freestanding (111)-oriented Hf0.5Zr0.5O2 thin film 5 cation layers thick, cut from the ferroelectric orthorhombic Pca2_1 phase, polar axis: c, cation order: alternating Hf/Zr planes, biaxial strain: -1.5%, adsorbates: none by r2SCAN+rVV10 (remark: not checked against measurements) → effective coordination number in cation layer 1 (counted from the polarization's positive face) 5.7, effective coordination number in cation layer 2 (counted from the polarization's positive face) 6.7, effective coordination number in cation layer 3 (counted from the polarization's positive face) 6.6, effective coordination number in cation layer 4 (counted from the polarization's positive face) 6.6, effective coordination number in cation layer 5 (counted from the polarization's positive face) 5.7
free pair of neutral argon and vanadium atoms, lowest-lying state found, unrestricted orbitals by scalar-relativistic ωB97M-V (remark: unlike r2SCAN's) → net number of unpaired spins (1.8 Å apart) 3, net number of unpaired spins (2 Å apart) 3, net number of unpaired spins (2.2 Å apart) 3, net number of unpaired spins (2.4 Å apart) 3, net number of unpaired spins (2.6 Å apart) 3, net number of unpaired spins (2.8 Å apart) 3
Sn ad-cluster of 3 atoms on Si(111) with full H termination, one H to each top Si atom, most stable structure located, not reacted with the substrate by r2SCAN+rVV10 (remark: this method missed its lab check; rests on an intact structure that is metastable against reacting with the surface) → binding energy per atom against isolated adatoms (positive if bound) 1.27 eV, energy to detach one atom as an isolated adatom 2.24 eV, binding energy per atom against free atoms (positive if bound) 2.07 eV
the reaction CF3C(O)2CHC(CF3)O* → CHC(CF3)O* + CF3C(O)O* on Ir(211) by rev-vdW-DF2 (remark: not checked against measurements) → reaction energy (each species adsorbed separately) -1.34 eV
gas-phase reaction [HfPh4]2 → 2 HfPh4 by a collision-limit estimate on PBE0-D3(BJ) (remark: not checked against measurements; at the collision or kT/h limit) → log10 of an upper bound on the high-pressure rate constant in s⁻¹ (200 °C) 13.0, log10 of an upper bound on the high-pressure rate constant in s⁻¹ (300 °C) 13.1
Pt2Al (Pmma), r2SCAN structure, axes b < c < a by PBEsol + Boltzmann transport with a constant mean free path (remark: not checked against measurements) → transverse orbital magnetoresistance Δρ/ρ (averaged over three axes, with field times mean free path at 100 T nm) 3.2 %, transverse orbital magnetoresistance Δρ/ρ (averaged over three axes, with field times mean free path at 1000 T nm) 97 %, longitudinal orbital magnetoresistance Δρ/ρ (averaged over three axes, with field times mean free path at 100 T nm) 1.1 %, longitudinal orbital magnetoresistance Δρ/ρ (averaged over three axes, with field times mean free path at 1000 T nm) 16 %
SiBr2(CH3)2* → SiBr(CH3)2* + Br* on Mo(110) by r2SCAN+rVV10//rev-vdW-DF2 (remark: not checked against measurements) → reaction energy (each species adsorbed separately) -0.18 eV
reaction Ta((CH3)3CN)(N(CH3)2)2* → Ta((CH3)3CN)(N(CH3)2)* + N(CH3)2* on Al-terminated Al3Ta(110) by optB88-vdW//rev-vdW-DF2 (remark: this method puts whole depositions too far uphill) → reaction energy (each species adsorbed separately) -0.33 eV